{"formula": "C15 Al2Pu", "case": "neutral Al_Pu center, 24-atom supercell", "xc": "TM", "remark": "doubtful: the moment doesn't fit the electron count, so bands are partly filled on this k-mesh", "net spin moment of the cell [μB]": 36.84, "largest spin moment on one atom [μB]": 5.111}
{"formula": "CdMg2O4Zn", "sg": "P-4m2, No. 115", "case": "neutral Va_Zn center, 32-atom supercell", "xc": "GGA-PBEsol", "net spin moment of the cell [μB]": 2, "largest spin moment on one atom [μB]": 0.390}